Computed values

With r2SCAN, we obtain for a Zn atom (bonded to 4 O; 3.30 Å from the defect) at an O vacancy holding one H (charge +1; as H on metal; the missing O was bonded to 2 In, 1 Ga and 1 Zn; nearest metals Ga at 1.7 Å, In at 2.4 Å, Zn at 2.6 Å, In at 2.8 Å and Zn at 3.2 Å) in amorphous InGaZnO4 (remark: not checked against measurements; a learned potential made the glass; without the cell's charged background, about 0.2 eV higher per unit of positive charge; with the core hole its sign may differ) a Zn 1s BE shift (initial state only) vs. mean Zn BE of the defect-free film of -0.07 eV and a Zn 1s binding energy shift without final-state effects, relative to the same atom in the absence of the defect of 0.05 eV.
With transition-state theory on ωB97M-V//r2SCAN+rVV10, we obtain for the reaction O-[C5H15N2Si]* + HfCl4 → O-HfCl3* + [C5H15N2Si]Cl at a full inhibitor layer of tris(dimethylamino)(methyl)silane (bound by SiMe(NMe2)3 + H* → SiC5H15N2* + C2H7N; 1.4 per nm²), less one molecule per cell, on a-SiO2 with a surface OH coverage of 4.1 per nm² (surface cell area 1.45 nm², p = 10 Pa) (remark: not checked against measurements; one patch of a glass that a learned potential made; the slab has a lower form; with estimated vibrations) a log10(net TOF / s⁻¹) at 150 °C, without competing reactions of -9.0, a log10(net TOF / s⁻¹) at 250 °C, without competing reactions of -4.8 and a log10(net TOF / s⁻¹) at 350 °C, without competing reactions of -3.0.